Within AM05, the (110) face of W2CoNi (space group No. 47) (6.4 Å film) is found to have a density of states within about 0.2 eV of the Fermi level of 1.102 states/eV per atom.